Formula; Symmetry; Method; Remark; Enthalpy of mixing ΔH_mix from the Cm end members InGa2Te2Se and InGa2S2Se [meV atom⁻¹]
InGa2TeSSe; Cm; optB88-vdW; doubtful: it includes the strain energy of another functional's geometry; 9.524